Simulation summary

| compound | symmetry | method | remark | result | lab value |
|---|---|---|---|---|---|
| monoclinic CuF8Ni | C2 | r²SCAN | - | largest atomic moment 0.53 μB; magnetisation 0.10 T; lead of parallel spins over the best other order 2 meV per magnetic atom | - |
| Cu3O4 | P21/c | r²SCAN+U | - | largest atomic moment 0.60 μB; magnetisation 0.00 T | - |
| Fe2RuO6 | Pbcn | r²SCAN+U | - | largest atomic moment 3.86 μB; magnetisation 0.00 T; size of the spin polarisation at Fermi level 0.00 %; lead of parallel spins over the best other order -237 meV per magnetic atom | - |
| cubic FeN6Ta3 | Ia-3 | r²SCAN+rVV10 | - | largest atomic moment 3.75 μB; magnetisation 0.00 T; lead of parallel spins over the best other order -55 meV per magnetic atom | - |
| trigonal MnNb2S4 | P-3m1 | r²SCAN+rVV10 | - | largest atomic moment 3.97 μB; magnetisation 0.00 T; size of the spin polarisation at Fermi level 0.00 %; lead of parallel spins over the best other order -101 meV per magnetic atom | - |
| tetragonal As4SiV4 | P4/mmm | r²SCAN+rVV10 | - | largest atomic moment 1.39 μB; magnetisation 0.00 T; size of the spin polarisation at Fermi level 0.00 % | - |
| monoclinic MgMo3O6 | Cm | r²SCAN | - | largest atomic moment 0.39 μB; magnetisation 0.00 T; lead of parallel spins over the best other order -9 meV per magnetic atom | - |
| cubic CuNi7 | Fm-3m | r²SCAN | - | largest atomic moment 0.81 μB; magnetisation 0.64 T; size of the spin polarisation at Fermi level 73 %; lead of parallel spins over the best other order 54 meV per magnetic atom | - |
| tetragonal LaN3Yb2 | P4mm | r²SCAN | the magnetic order is undecided | largest atomic moment 0.83 μB; magnetisation 0.00 T; size of the spin polarisation at Fermi level 0.00 % | - |
| monoclinic CoFeSiTi2 | Cm | r²SCAN | the magnetic order is undecided | largest atomic moment 2.36 μB; magnetisation 0.37 T; size of the spin polarisation at Fermi level 4 %; lead of parallel spins over the best other order 2 meV per magnetic atom | - |
| tetragonal Co2TcZn | I4/mmm | PBEsol | - | largest atomic moment 0.26 μB; magnetisation 0.15 T; size of the spin polarisation at Fermi level 16 % | - |
| cubic MnN2 | Pa-3 | r²SCAN | - | largest atomic moment 2.92 μB; magnetisation 1.36 T; size of the spin polarisation at Fermi level 3 %; lead of parallel spins over the best other order 58 meV per magnetic atom | - |
| triclinic Al3GeMn | P-1 | r²SCAN | - | largest atomic moment 3.10 μB; magnetisation 0.00 T; size of the spin polarisation at Fermi level 0.00 %; lead of parallel spins over the best other order -90 meV per magnetic atom | - |
| NiScAlS4 | P21/m | r²SCAN+rVV10 | - | largest atomic moment 1.34 μB; magnetisation 0.00 T; lead of parallel spins over the best other order -70 meV per magnetic atom | - |
| monoclinic Nb2Sb4V3 | C2/m | r²SCAN | - | largest atomic moment 1.34 μB; magnetisation 0.00 T; size of the spin polarisation at Fermi level 0.00 % | - |
| tetragonal Ag2AuF6 | P4_2/m | r²SCAN | - | largest atomic moment 0.46 μB; magnetisation 0.00 T; lead of parallel spins over the best other order -23 meV per magnetic atom | - |
| tetragonal B2FeTa2 | P4/mbm | r²SCAN | - | largest atomic moment 2.19 μB; magnetisation 0.00 T; size of the spin polarisation at Fermi level 0.00 %; lead of parallel spins over the best other order -52 meV per magnetic atom | - |
| triclinic AsFeO6Y | P-1 | r²SCAN+U+rVV10 | - | largest atomic moment 3.85 μB; magnetisation 0.00 T; lead of parallel spins over the best other order -247 meV per magnetic atom | - |
| tetragonal CoNTi | P4/nmm | r²SCAN | the magnetic order is undecided | largest atomic moment 1.87 μB; magnetisation 0.66 T; size of the spin polarisation at Fermi level 29 %; lead of parallel spins over the best other order 2 meV per magnetic atom | - |
| orthorhombic CaCuMgSe4V | Pnma | r²SCAN | the magnetic order is undecided | largest atomic moment 2.01 μB; magnetisation 0.14 T; size of the spin polarisation at Fermi level 100 %; lead of parallel spins over the best other order 2 meV per magnetic atom | - |
| trigonal Mn3O4Sr | P3_121 | r²SCAN+U | the magnetic order is undecided | largest atomic moment 3.99 μB; magnetisation 0.00 T; lead of parallel spins over the best other order -116 meV per magnetic atom | - |
| tetragonal BiF6Mn | P4_2/m | r²SCAN+U+rVV10 | - | largest atomic moment 3.32 μB; magnetisation 0.00 T; lead of parallel spins over the best other order -3 meV per magnetic atom | - |
| monoclinic O5RuSr | Cc | r²SCAN | the magnetic order is undecided | largest atomic moment 0.13 μB; magnetisation 0.00 T; lead of parallel spins over the best other order 1 meV per magnetic atom | - |
| monoclinic FeInNiO4 | P2_1/m | r²SCAN+U | - | largest atomic moment 3.78 μB; magnetisation 0.00 T; lead of parallel spins over the best other order -90 meV per magnetic atom | FeInNiO4 (Fd-3m): saturation moment per atom = 0.357 μB (slowly cooled from 1400 C) |